Calculated properties

## Ag4Al3 [I4/mmm], (1 0 1) slab, 8.5 Å slab
GGA-PBEsol results
electronic density of states near the Fermi level (within about 0.2 eV): 0.325 states/eV per atom

## MnFeB2 [Amm2], (010) surface, 7.2 Å film
r2SCAN+rVV10 results
electronic density of states near the Fermi level (within about 0.2 eV): 0.423 states/eV per atom
spin polarization near E_F: -26.50 %
maximum spin magnetic moment on a single atom: 3.333 μB

## GeSc3Te2 [Fddd], (0 0 1) slab, 6.0 Å slab
HSE results
electronic density of states near the Fermi level (within about 0.2 eV): 0.390 states/eV per atom

## CuHfPd [I4mm]
OFR2 results
electronic density of states near the Fermi level (within about 0.2 eV): 0.384 states/eV per atom
avg. Fermi velocity v_F: 5.052 10⁵ m/s